Within HSE06 on r2SCAN+rVV10 geometries, 2H-WS2 (P63/mmc) with Sb on 2.08% of the S sites (7.7×10²⁰ cm⁻³) (bulk layered crystal, periodic array of neutral dopants, at the undoped r2SCAN+rVV10 lattice, no spin-orbit coupling) (remark: not checked against measurements) is found to have a shift of the valence band edge on doping (aligned at the host's cores) of 0.118 eV, a spectral weight kept by the valence band edge of 97 %, a share of the valence band edge on Sb of 2.7 %, a shift of the conduction band edge on doping (aligned at the host's cores) of 0.006 eV, a spectral weight kept by the conduction band edge of 97 % and a share of the conduction band edge on Sb of 1.4 %.